Simulation summary

DFT-r2SCAN predicts that an In atom (bonded to 5 O; to 6 O without the defect; 2.83 Å from the defect) at an O vacancy with one H 3.4 Å away (charge -1; as H on metal; the missing O was bonded to 2 In, 1 Ga and 1 Zn; the metals nearest to the vacant site are In at 1.5 Å, In at 1.8 Å, In at 2.6 Å, In at 2.8 Å and Ga at 3.4 Å) in amorphous mixed oxide of indium, gallium and zinc in the atomic proportions 2:3:1 (remark: such values missed their lab check, which had only other elements; a learned potential made the glass; metals trap two of the electrons, and in HSE06 such forms are almost never as stable as charge +1) has a quadrupole coupling C_Q of ¹¹⁵In of -220 MHz and a field-gradient asymmetry η of 0.41. DFT-r2SCAN gives an O atom (bonded to 1 In and 2 Ga; 2.89 Å from the defect) at an O vacancy holding one H (charge +1; as H on metal; the missing O was bonded to 1 In, 1 Ga and 1 Zn; nearest metals Ga at 1.8 Å, Zn at 2.3 Å, In at 2.6 Å, Ga at 3.2 Å and Zn at 3.3 Å) in amorphous mixed oxide of indium, gallium and zinc in the atomic proportions 1:2:1 (remark: such values missed their lab check; a learned potential made the glass) a quadrupole coupling C_Q of ¹⁷O of 6.11 MHz and a field-gradient asymmetry η of 0.53. a mean-field microkinetic model on r2SCAN+rVV10//rev-vdW-DF2 (worse than guessing on published processes) gives thermal ALD of CuAl on Al/Cu-terminated η2-CuAl(001) (axes b < c < a) from Cu(dmap)2, then AlH(CH3)2 (doses: 10 Pa for 2 s then 100 Pa for 10 s, with 5 s purges, dmap: 1-dimethylamino-2-propoxide) (remark: this model missed its lab check; growth from the precursor alone may be false; the precursor already loosens a ligand as it lands; the model has no sink for the precursor's carbon, so any that stays limits growth; saturation is unsure, as dense layers rebuild the surface; unlimited, CVD-like growth from an endless supply of gas, off the film's composition, with solid C favoured; the amount may depend on the film's assumed reach; the co-reactant alone keeps depositing its own metal) a net Al growth per cycle (400 °C) of 940000 atoms/nm² and a net Cu growth per cycle (400 °C) of 410 atoms/nm². LC-ωPBE-D3(BJ)/SMD//B3LYP-D4 with no outer waters predicts that the uptake of one C5H8O2 molecule by [Ru(OH)4(H2O)2](aq) to produce [Ru(C5H7O2)(OH)3(H2O)](aq) with loss of 2 H2O (ligand, in any protonation state: acetylacetonate) (remark: not checked against measurements, and ωB97M-V/SMD's mean absolute error on binding constants is 9.3 log units) has a log10 of the equilibrium constant at 25 °C of 7.2. HSE06 ΔSCF on r2SCAN+rVV10 geometries gives a surface N atom (bonded to H and 2 Si; 0.3 Å below the adsorbate-free surface's top heavy atom) beside reacted C2H6 (split into C2H5 (on Si) and H (on N)) on bare β-Si3N4(0001) (coverage 0.67 per nm²) (remark: its lab check passed, but had no case like this; the surface is metastable, as it has a lower form; other products may be lower) a core-level N 1s binding energy (from the vacuum level of the adsorbate-free surface, calibrated to one measured line) of 404.27 eV and a core-level N 1s binding-energy shift (relative to the substrate's own line) of 1.61 eV. ωB97X-D3(BJ) gives the gas-phase ligand-exchange reaction Ni(CH2CHCH2)2 + GeH4 → NiH(CH2CHCH2) + GeH3CH2CHCH2 a Ni-C distance (reacting bond in the first reactant) of 1.97 Å, a Ni-C Mayer bond order (reacting bond in the first reactant) of 1.75, a Hirshfeld charge on the Ni in the first reactant of 0.10 e, a Ge-H distance (reacting bond in the second reactant) of 1.53 Å, a Ge-H Mayer bond order (reacting bond in the second reactant) of 0.96 and a Hirshfeld charge on the Ge in the second reactant of 0.24 e. ωB97M-V/SMD//B3LYP-D4 predicts that the aqueous cleavage of the Si-H bond of SiH2(SiH3)-H (a cluster model of silicon) by OH⁻ with N(CH3)4⁺ (3 further explicit waters, etchant at 1 mol/L, its parts already together, associative path) (remark: this method missed its lab check) has an electronic energy of the reactant complex relative to the separated reactants of -19.3 kJ/mol, an electronic energy of the first transition state relative to the separated reactants (Si-O forms) of -18.0 kJ/mol, an electronic energy of the intermediate relative to the separated reactants (adduct) of -31.9 kJ/mol, an electronic energy of the second transition state relative to the separated reactants (Si-H breaks and H transfer) of 18.5 kJ/mol and an electronic energy of the product complex relative to the separated reactants of -94.4 kJ/mol. HSE06 at r2SCAN's lattice predicts that the C_{O} defect in periclase (MgO) (charge +4, C3v symmetry, local vibrational mode: the 2nd highest of 2, 2-fold degenerate) (remark: its lab check passed, but had no case like this) has a harmonic wavenumber of 921 cm-1. HSE06 on r2SCAN geometries gives bulk ZnSe (F-43m) in which In substitutes for 6.25% of the Zn (N_In = 1.4×10²¹ cm⁻³) (periodically repeated neutral dopants, lattice constants fixed at the undoped r2SCAN values, no SOC) (remark: not checked against measurements; its carriers are neither clearly free nor bound; the conduction band edge is ill-defined) a shift on doping of the lowest level into which the conduction band edge splits (majority spin) of -0.523 eV, a spectral weight of the lowest level into which the conduction band edge splits (majority spin) of 75 %, a shift on doping of the second-lowest level into which the conduction band edge splits (majority spin) of 0.781 eV and a spectral weight of the second-lowest level into which the conduction band edge splits (majority spin) of 24 %. r2SCAN+rVV10//rev-vdW-DF2 predicts that SiCl adsorbed on Si-terminated Mo3Si(110) precovered with 8.9 C per nm² (simulation cell of 1.35 nm² in the surface plane) (remark: the same calculation in rev-vdW-DF2 missed its lab check on clean surfaces; the surface itself rearranges; the layer rearranges into a higher form than its reference, and a lower one may exist; may include a further rebuilding of the surface; the clean surface was searched harder than the layer) has a change in adsorption energy from the clean surface (positive if weaker) of 0.70 eV. DFT-r2SCAN predicts that C1 Si1 (space group P63mc, No. 186) (WZ, (10-10)[-12-10] shear loading, other σ_ij = 0) has a lowest phonon frequency (over a small supercell's wavevectors without the translations, negative if imaginary, at 24.5% shear strain) of 5.58 THz. r2SCAN+rVV10 gives the reaction AsH3(g) → AsH2* + H* (dissociative adsorption) at the two atoms of one dimer (bare As and bare As) on clean AlAs(001)-c(4×4)β (the dimer is the middle one of its block, 1.28 nm² cell) (remark: not checked against measurements) an adsorption energy before reaction (negative if bound) of -0.27 eV. DFT-PBEsol predicts that a single W adatom on Cu(111) with Sb in a quarter of its top layer (remark: the same calculation in r2SCAN+rVV10 missed its lab check on metal adatoms; the adatom is metastable, as it's lower once it enters or rearranges the surface; functionals disagree on its spin; the added element's arrangement is assumed) has an adsorption energy from the free atom (negative if bound) of -4.154 eV. r2SCAN ΔSCF on r2SCAN+rVV10 geometries predicts that a Hf atom (bonded to 3 N and C, and to 2 O of the surface) of intact adsorbed HfCp(NMe2)3 on (0001)-oriented wurtzite-phase ZnO, surface-hydroxylated to 5.6 bridging OH groups/nm² (coverage = 0.92/nm2) (remark: not checked against measurements; the slab has an unscreened polarization field; partly dissociated, with a bond stretched by over 18%; a bond of the surface opens; less sure for a transition metal in a compound) has a core-level Hf 4f7/2 binding-energy shift (relative to Hf bonded to 3 N and 5 C in gaseous HfCp(NMe2)3) of -2.25 eV, an initial-state part of the Hf 4f7/2 shift (relative to Hf bonded to 3 N and 5 C in gaseous HfCp(NMe2)3) of -1.32 eV and a final-state (screening) part of the Hf 4f7/2 shift (relative to Hf bonded to 3 N and 5 C in gaseous HfCp(NMe2)3) of -0.93 eV. rev-vdW-DF2 predicts that the band of the O-H stretch of hydrogen-bonded OH bonded to Si (the lower in wavenumber of 2 such; one mode per cell) at the reacting site after the step Hf-O-H* + GaMe3 → Hf-O-GaMe2* + CH4 (earlier: HfCl4 binds at O-H and loses Cl as HCl, then H2O replaces the grafted group's Cl with OH, releasing HCl (three times)) on α-cristobalite SiO2(101) with 4.9 single silanols per nm² (1.6 nm² cell) (remark: not checked against measurements; the product may have lower forms) has an infrared intensity (per cell, field normal to the surface) of 400 km/mol. ωB97M-V/SMD//B3LYP-D4 with no outer waters predicts that the aqueous conversion of [Fe(CH2N5)2(H2O)4] (octahedral, quintet, ligand bound by 2 ring N) to [Fe(CH2N5)(CH3N5)(OH)(H2O)3] (octahedral, quintet, ligand bound by 2 ring N, protonated at ring N) (balanced by liquid water; ligand, in any protonation state: 5-aminotetrazolate) (remark: not checked against measurements) has a standard Gibbs energy change at 25 °C of 23.9 kJ/mol. r2SCAN with HSE06 band edges gives the Rh_{In} defect in Al3 As4 In1 (space group P-43m, No. 215) (chemically ordered alloy) (remark: less sure for a partly filled d or f shell; a charge may not be stable) a transition level above valence band (+2/+1) of 0.20 eV, a transition level below conduction band (+2/+1) of 1.95 eV, a transition level above valence band (-1/-2) of 2.10 eV and a transition level below conduction band (-1/-2) of 0.05 eV. HSE06 on r2SCAN geometries gives an In atom (bonded to 6 O; 3.08 Å from the defect) at an O vacancy (charge +2; the missing O was bonded to 2 In and 1 Zn; nearest metals Zn at 1.9 Å, In at 1.9 Å, In at 2.3 Å, In at 3.1 Å and In at 3.2 Å) in amorphous mixed oxide of indium, gallium and zinc in the atomic proportions 4:1:1 (remark: such values missed their lab check, which had only other elements; a learned potential made the glass) a quadrupole coupling C_Q of ¹¹⁵In of 259 MHz. ωB97M-V/SMD//B3LYP-D4 predicts that the intermediate in the aqueous oxidation of the Si-C bond of Si(OH)F2-CH3 (a cluster model of a low-k organosilicate) by H2O2 with F⁻ (3 further explicit waters, etchant at 1 mol/L, its parts already together, multistep oxidation; at this point: adduct) has a Si-C Wiberg bond order (bond to the leaving group) of 0.77, an intrinsic atomic orbital charge on the central Si of 1.87 e and an intrinsic atomic orbital charge on the leaving C of -0.93 e. TASK on r2SCAN+rVV10 geometries predicts that γ-InSe (R3m) doped with As on 2% of the Se sites (3.4×10²⁰ cm⁻³) (bulk, neutral dopants in a periodic supercell, site with 3 In neighbors below the layer midplane (along z), pristine r2SCAN+rVV10 lattice constants, 3m site symmetry, SOC neglected) (remark: not checked against measurements; another form is close in energy, and other methods may prefer it) has a Fermi level below the valence band edge (undoped host with as many holes in jellium) of 0.248 eV. ωB97M-V/C-PCM//B3LYP-D4 gives the aqueous cleavage of the Si-O bond of Si(NH2)(OH)2-OSiH3 (a cluster model of silicon oxynitride) by HO2⁻ (keeping its O-O bond) (extra explicit waters: 3, etchant: 1 M, mechanism: associative, path: alternative to the lowest found) (remark: this method missed its lab check) a Gibbs energy barrier at 25 °C (largest rise from the reactants or any minimum reached first) of 52.6 kJ/mol. r2SCAN+rVV10 gives scandium-doped wurtzite Zn0.67Mg0.33O (12.5% of the cation sites) with 6.25% compensating cation vacancies (zero pressure, one Zn23Mg16Sc6O48 SQS) (remark: not checked against measurements; functionals disagree widely) an electromechanical coupling kt² of 51.3 %. RPBE ΔSCF on r2SCAN+rVV10 geometries predicts that a C atom (bonded to 3 H and N; one of 8 alike) of intact adsorbed Zr(NMe2)4 on clean Ru(0001) surface (coverage = 0.99/nm2) (remark: not checked against measurements) has a core-level C 1s binding-energy shift (relative to C bonded to 3 H and N in gaseous Zr(NMe2)4, a mean over 8 such atoms, after adding the adsorbate-free surface's work function) of -0.54 eV. DFT-r2SCAN gives an O atom (bonded to 2 Ga and 1 Zn; 2.90 Å from the defect) at an O vacancy holding two H (charge +2; as one H on metal and a hydroxyl; the missing O was bonded to 2 Ga and 1 Zn; nearest metals Ga at 1.7 Å, Zn at 2.0 Å, Ga at 2.5 Å, Zn at 2.9 Å and Ga at 3.1 Å) in amorphous Ga-Zn oxide (Ga:Zn = 2:1) (remark: such values missed their lab check; a learned potential made the glass; includes a lasting rearrangement of the glass) a quadrupole coupling C_Q of ¹⁷O of 5.91 MHz and a field-gradient asymmetry η of 0.10. PBEsol on rescaled r2SCAN geometries predicts that the substitutional Cu-Cu pair on Al sites in Al (space group Fm-3m, No. 225) (108-site cell, d_pair = 2.89 Å, site-to-site distance 2.82 Å, 4 host neighbors in common) (remark: the same calculation in r2SCAN missed its lab check on indium's pairs in Cu and Ag; may not be converged with the k-mesh) has a binding energy (positive if they attract) of 0.048 eV. DFT-HSE06 predicts that Y_{Zr}-V_{O} in Hf1 O4 Zr1 (space group Pc, No. 7) (ordered alloy, lowest-energy configuration for each charge state) (remark: not checked against measurements) has a change in formation energy at a hydrostatic volume change of -1.5% (charge +1, Fermi level at the valence band top) of 95 meV, a change in formation energy at a hydrostatic volume change of +1.5% (charge +1, Fermi level at the valence band top) of -99 meV, a change in formation energy at -2% biaxial strain in the (001) plane (charge +1, Fermi level at the valence band top) of 74 meV, a change in formation energy at +2% biaxial strain in the (001) plane (charge +1, Fermi level at the valence band top) of -109 meV, a change in formation energy at -1% strain under uniaxial stress along [100] (charge +1, Fermi level at the valence band top) of 25 meV and a change in formation energy at +1% strain under uniaxial stress along [100] (charge +1, Fermi level at the valence band top) of -29 meV. ωB97M-V//ωB97X-D3(BJ) gives the gas-phase ligand-exchange reaction Pt(CH2CHCH2)2 + Ga(CH3)3 → Pt(CH2CHCH2)(CH3) + Ga(CH2CHCH2)(CH3)2 (remark: not checked against measurements; the saddle lies below the separated products; a lower saddle may exist) an activation enthalpy at 298 K (from separated reactants, singlet path) of 41.8 kJ/mol. PBEsol at r2SCAN's lattice predicts that Ba_{Hf}-S_{O} in monoclinic HfO2 (space group P21/c, No. 14) (charge +4, at a 3-fold site of O, C1 symmetry, local vibrational mode: the 2nd highest of 3, mainly a stretch of O-S) (remark: its lab check passed, but had no case like this) has a harmonic wavenumber of 901 cm-1. transition-state theory on rev-vdW-DF2//r2SCAN+rVV10 predicts that the reaction O-H* + Ti(C5Me5)(OMe)3 → O-Ti(C5Me5)(OMe)2* + MeOH (first ligand exchange) on hydroxylated α-Al2O3(0001), with 15.3 bridging OH per nm² (1.37 nm² cell) (remark: r2SCAN+rVV10 missed its lab check on barriers) has a log10 of the rate constant of crossing the barrier in s⁻¹ (from the adsorbed state, 100 °C) of -2.9, a log10 of the rate constant of crossing the barrier in s⁻¹ (from the adsorbed state, 200 °C) of 0.3, a log10 of the rate constant of crossing the barrier in s⁻¹ (from the adsorbed state, 300 °C) of 2.5 and a log10 of the rate constant of crossing the barrier in s⁻¹ (from the adsorbed state, 400 °C) of 4.0. HSE06 on r2SCAN+rVV10 geometries predicts that polar orthorhombic (Pca21) HfO2 with Al on 6.25% of the cation sites and Ta on 6.25% of the cation sites (ε_xx = ε_yy = 0% referred to the polar phase's (001) plane, this phase's own lowest-energy orientation, one SQS realization, Hf28Al2Ta2O64) (remark: not checked against measurements) has a highest filled level relative to the polar Pca21 film's (aligned at the anions) of 0.00 eV and a lowest empty level relative to the polar Pca21 film's (aligned at the anions) of 0.00 eV. RPBE on PBEsol geometries predicts that substitutional In (Pd site) at the 1/2⟨110⟩ dislocation of edge character in Pd (space group Fm-3m, No. 225) (b = 1/2⟨110⟩, line direction ⟨112⟩, slip plane (111), defect spacing of 9.5 Å along the line) (remark: the same calculation in r2SCAN missed its lab check in other metals) has a binding energy to the dislocation (positive if they attract) of 0.14 eV. HSE06 on r2SCAN geometries gives a Ga atom (bonded to 4 O; 2.40 Å from the defect) at interstitial H (charge -1; as a hydroxyl; nearest metals Ga at 2.4 Å, Ga at 2.4 Å, Ga at 2.5 Å, Ga at 2.7 Å and In at 2.9 Å) in amorphous ternary oxide containing indium and gallium in a mole ratio of 1 to 2 (remark: such values missed their lab check; a learned potential made the glass; metals trap two of the electrons, and in HSE06 such forms are almost never as stable as charge +1; includes a lasting rearrangement of the glass; the sign means little, as η is near 1) a quadrupole coupling C_Q of ⁷¹Ga of -13.8 MHz.